Simulation summary

trigonal NaLiNb2S4 (P-3m1, No. 164) by rVV10 → formation energy -1.39 eV/atom
rhombohedral Mg2Hg5Se2Te5 (R3m, No. 160) by LDA (remark: doubtful: it includes the strain energy of another functional's geometry) → formation energy -0.38 eV/atom
monoclinic TiNbPt10 (C2/m, No. 12) by r2SCAN → formation energy -0.59 eV/atom
MgZnSe2 (Pmc21) by r2SCAN → formation energy -1.15 eV/atom
hexagonal Ag6InSn (P-6m2, No. 187) by LDA (remark: doubtful: it includes the strain energy of another functional's geometry) → formation energy -0.02 eV/atom
trigonal SnW3S7Te (P3m1, No. 156) by rVV10 → formation energy -0.52 eV/atom
Ba2PbS3 (P-3m1), P3m1 order with 17% unlike pairs by PET-OMat-S (machine-learned potential) → formation energy -1.56 eV/atom
monoclinic C8H7SbSe2 (P2_1, No. 4) by LDA (remark: doubtful: it includes the strain energy of another functional's geometry) → formation energy 0.33 eV/atom
tetragonal Hf2Ir3CuSi4 (P-4m2, No. 115) by LAK (remark: doubtful: it includes the strain energy of another functional's geometry) → formation energy -0.75 eV/atom
tetragonal Ir2NiSn (P4/mmm, No. 123) by LAK (remark: doubtful: it includes the strain energy of another functional's geometry) → formation energy -0.01 eV/atom
LiCd2GaSe3S (Cc) by PET-OMat-S+D3(BJ) (machine-learned potential) → formation energy -0.74 eV/atom
rhombohedral Cs4CdAs2 (R-3m, No. 166) by PBEsol → formation energy -0.41 eV/atom